First-principles data

[MACE-MPA-0 (machine-learned potential)] Hf2Ge2TeO (#99): average volume per atom = 18.3 Å3/atom